First-principles data

We ran GGA-PBEsol on BiSb5O8S (space group P1) and found that its average high-frequency dielectric constant is 7.229 and its n∞ (orientational average) is 2.689.
Experimentally, unstrained ZrO2 (tetragonal, P42/nmc) has a static permittivity of 26 (ceramic, 298 K, at 100 kHz). We ran r2SCAN+D3(BJ) on t-zirconium dioxide (+3% shear strain between [100] and [001]) and found that its ε(0) is 45.4.
We ran EAM (force field) on AlCuNiTi (space group F-43m) (+1% biaxial strain in the (001) plane) and found that its lowest Γ-point phonon frequency excluding acoustic modes (imaginary reported as negative) is 161.1 1/cm.
When Hf2TeSe5 (space group Pm) is calculated with r2SCAN+D3(BJ), the volumetric mass density is 7.376 g/cc, the ⟨dNN⟩ is 2.590 angstrom, the length of lattice vector a is 5.407 angstrom, the cell parameter along the b axis is 3.770 angstrom, the lattice constant c is 9.787 angstrom and the conventional unit-cell parameter β is 97.05 degrees.